Calculated properties

SevenNet-l3i5+D3(BJ) (machine-learned potential) predicts that O substituting for N (next to 1 Ge and 3 Zn) in ZnGeN2 in P3m1 (1 in 18) has a substitution energy of -2.9 eV. PBEsol gives a Br-on-Te substitution in PbSnSeTe in R3m, no. 160 (1 of 7 replaced) (remark: doubtful: the cells may differ in a second way, such as a distortion that only some of them made, so their differences needn't come from the stated change) a substitution energy of -0.6 eV. MACE-MPA-0 (machine-learned potential) gives a Br-on-Se substitution (site 3 of 3) in TiMo₃Se₃Te₅ in P3m1, no. 156 (1 of 9 replaced) (remark: doubtful: it includes the strain energy of another functional's geometry) a substitution energy of 0.7 eV. r2SCAN gives a S-on-Se substitution (next to 1 Hf and 2 Ta) in a sheet of HfTaPtSe₆ (1 of 18 replaced) (remark: doubtful: it includes the strain energy of another functional's geometry) a substitution energy of -0.4 eV. SCAN predicts that an In-on-Ge substitution (site 1 of 2) in YGe₂NbO₈ in I4̄, no. 82 (1 of 4 replaced) (remark: doubtful: it includes the strain energy of another functional's geometry) has a substitution energy of 1.7 eV. r2SCAN gives As substituting for Ge in Ti2Ta2Si3Ge in Pm (1 in 4) a substitution energy of -0.2 eV. PBE+D3(BJ) gives a P-on-Se substitution (site 1 of 3) in SnPtSSe₃ in P3m1, no. 156 (1 of 12 replaced) a substitution energy of 0.5 eV. PBE predicts that a B-on-Si substitution in orthorhombic ZnSiN₂ (1 of 8 replaced) has a substitution energy of 3.1 eV.